Calculated properties

crystal  space group  theory  formation energy [eV per atom]
AgZn4Ga  No. 12  DFT-r2SCAN  0.04